LiSnCl3 in R3c; r2SCAN+rVV10; energy above hull 19 meV/atom; cohesive energy 3.37 eV/atom; density 3.17 g/cm³; formation energy with spin-orbit coupling -1.557 eV/atom
Fe9LaNb2 in R-3m, rhombohedral; r2SCAN; resistivity times mean free path along worst axis 19.6 ×10⁻¹⁶ Ω m²; spin polarisation of current 14 %
GeRhTe4 in C2/m, monoclinic; r2SCAN+rVV10; elastic constant (C44) 29.2 GPa; elastic constant (C55) 24.2 GPa; elastic constant (C66) 27.0 GPa; elastic constant (C15) -6.8 GPa; elastic constant (C25) -8.0 GPa; elastic constant (C35) -19.6 GPa
Ca3Y3MgS8 in R-3m; r2SCAN; interband ε2 (3 eV) 0.26; interband ε2 (5 eV) 5.0
Br6La3N in Pbca, orthorhombic; r2SCAN+rVV10; hole mass (along c) 1.7 m_e; hole mass (along a) 3.8 m_e; hole mass (along b) 34 m_e
Ho5Bi3 in Pnma; r2SCAN+rVV10; mean Bader charge (Ho) 1.10 e; mean Bader charge (Bi) -1.84 e
BiCu3Ni4O12 in Im-3, cubic; r2SCAN+U; colour CIELAB (L*) 60; colour CIELAB (a*) 4; colour CIELAB (b*) 1; colour CIELAB (C*) 4
ScRh5In4 in P4/mmm; r2SCAN; unscreened plasma energy of free electrons 3.82 eV; least unscreened plasma energy over polarisations 2.91 eV; lowest plasmon 12.69 eV; sunlight absorbed by an opaque piece 47 %; daylight through a 10 nm film 30 %; width of hyperbolic range 0.00 eV
Bi2FeSc8 in Immm, orthorhombic; r2SCAN; formation energy -0.2 eV per atom
GaPd3Pt12 in P4/mmm, tetragonal; r2SCAN; electrons per atom (filled shells, Ga 4p) 2.2; band centre from the Fermi level (filled shells, Ga 4p) -5.09 eV
Ga2Ge2In in I4/mmm, tetragonal; r2SCAN; nearest neighbours (Ge–Ge) 2.49 Å; nearest neighbours (Ga–Ge) 2.63 Å; nearest neighbours (In–Ga) 3.40 Å
CPt2Ta4 in Fd-3m, cubic; r2SCAN; states at Fermi level with spin-orbit coupling 0.62 per eV per atom; cohesive energy with spin-orbit coupling 7.52 eV/atom
CdCl6FeTl2 in P4mm, tetragonal; r2SCAN+U+rVV10; net magnetic moment 0.0 μB per atom
CaIn(PO4)2 in C2/m; r2SCAN; magnetisation 0.074 T; spin polarisation at Fermi level -100 %
Mg2RhZn6 in P42/mnm, tetragonal; r2SCAN; interband ε2 (3 eV) 14; interband ε2 (5 eV) 4.6
Co3O4 in Fd-3m; r2SCAN+U; formation energy -1.3 eV per atom [lab value: formation enthalpy -854 kJ/mol (298 K)]